First-principles data

CuGaTe₂(110) [I4̄2d] deposited on ZnTe(110) [F4̄3m] by r2SCAN+rVV10 with HSE06 band edges → valence-band offset (CuGaTe₂ minus ZnTe) 0.42 eV
NiSb(101̄0) [P6₃/mmc]/CuGaS₂(110) [I4̄2d] stack by r2SCAN+rVV10 → closest atomic contact across the interface 2.43 Å, interfacial dipole energy -0.30 eV
junction between β-(Al0.125Ga0.875)2O3 and β-(Al0.625Ga0.375)2O3 grown on β-(Al0.625Ga0.375)2O3(2̄01) by a dielectric-dependent hybrid + SOC (remark: this method failed a lab check: barrier for holes) → valence-band offset (β-(Al0.125Ga0.875)2O3 minus β-(Al0.625Ga0.375)2O3) 0.288 eV
LaMg(111) [Pm3̄m]/SrZnO₂(001) [Pnma] stack by r2SCAN+rVV10 (remark: this method failed a lab check: work of separation) → ideal work of separation (W_sep) 2.00 J/m2